optB88-vdW predicts that PtSSe (C2/m) (+3% biaxial strain in the (010) plane) has an energy relative to the unstrained structure of 11.70 meV atom⁻¹ and a mean in-plane stress (negative in compression) of 2.926 GPa.
PBEsol+D3(BJ) predicts that Cs2Zn2Cl3Br3 (P-6m2) (+2.4% biaxial strain in the (10-10) plane, other dimensions held) has an energy relative to the unstrained structure of 4.917 meV atom⁻¹ and a mean in-plane stress (negative in compression) of 1.145 GPa.
PBE+D3(BJ) gives Janus SnSSe (P3m1) (+1.6% biaxial strain in the (0001) plane, other dimensions held) an energy relative to the unstrained structure of 5.190 meV atom⁻¹ and a mean in-plane stress (negative in compression) of 2.133 GPa.
RPBE predicts that NbP (#109) (-3% biaxial strain in the (110) plane) has an energy relative to the unstrained structure of 40.67 meV atom⁻¹ and a mean in-plane stress (negative in compression) of -14.21 GPa.
LDA gives As₅GaIn₅N (#8) (+1.5% uniaxial strain along [001], other dimensions held) an energy relative to the unstrained structure of 1.633 meV atom⁻¹ and a uniaxial tensile stress (negative in compression) of 1.410 GPa.
PBEsol gives beta-tridymite O₂Si (+0.8% uniaxial strain along [0001]) an energy relative to the unstrained structure of 0.645 meV atom⁻¹ and a uniaxial tensile stress (negative in compression) of 1.639 GPa.
PBEsol predicts that O₆SnSr₂Ti (#225) (+2.4% uniaxial strain along [110], other dimensions held) has an energy relative to the unstrained structure of 6.161 meV atom⁻¹ and a uniaxial tensile stress (negative in compression) of 6.771 GPa.
r2SCAN predicts that Al₂AsP (#160) (-3% uniaxial strain along [0001]) has an energy relative to the unstrained structure of 9.361 meV atom⁻¹ and a uniaxial tensile stress (negative in compression) of -4.535 GPa.
PET-OMAD-S+D3(BJ) (machine-learned potential) gives S₅Se₃W₄ (#6) (+1% biaxial strain in the (001) plane, other dimensions held) an energy relative to the unstrained structure of 3.245 meV atom⁻¹ and a mean in-plane stress (negative in compression) of 2.929 GPa.
LDA predicts that LaYO3 (P-3m1) (+3.6% biaxial strain in the (0001) plane) has an energy relative to the unstrained structure of 24.43 meV atom⁻¹ and a mean in-plane stress (negative in compression) of 7.276 GPa.
EAM (force field) gives Mo₂W (#164) (+2.4% biaxial strain in the (0001) plane) an energy relative to the unstrained structure of 26.92 meV atom⁻¹ and a mean in-plane stress (negative in compression) of 11.26 GPa.
MACE-MPA-0 (machine-learned potential) predicts that Mo₂Si₆V (#69) (+3% biaxial strain in the (100) plane) has an energy relative to the unstrained structure of 37.93 meV atom⁻¹ and a mean in-plane stress (negative in compression) of 14.29 GPa.